First-principles data

- Cu(111) (clean surface), reaction [C4H9S]* + MoO2Cl2 → Cl* + [C4H9S]MoO2Cl at a full inhibitor layer of butanethiol (bound by BuSH → C4H9S* + ½ H2; 6.1 per nm²), 1.48 nm² cell, gas at 10 Pa: transition-state theory on rev-vdW-DF2//r²SCAN+rVV10 (remark: not checked against measurements; a lower path may exist; from a constrained structure, not a true saddle; with estimated vibrations) log10 of the net rate per site in s⁻¹, ignoring competing reactions (250 °C) -18.5, log10 of the net rate per site in s⁻¹, ignoring competing reactions (400 °C) -14.4, log10 of the net rate per site in s⁻¹, ignoring competing reactions (550 °C) -11.8